diffusion of the Al vacancy along the Σ9 (221)[1-10] symmetric tilt grain boundary in CsCl-type RuAl
functional: RPBE
remark: not checked against measurements; not relaxed in its magnetic state
migration barrier in the easiest direction minus the bulk's: -0.99 eV
migration barrier in the easiest direction minus the bulk's, plus the segregation energy: -2.13 eV

diffusion of the Si self-interstitial along the Σ3 (111)[1-10] symmetric tilt grain boundary in fluorite NiSi2
functional: r²SCAN
remark: not checked against measurements; the defect's lowest form includes an antisite, and might come apart
migration barrier in the easiest direction minus the bulk's: -0.08 eV
migration barrier in the easiest direction minus the bulk's, plus the segregation energy: -4.06 eV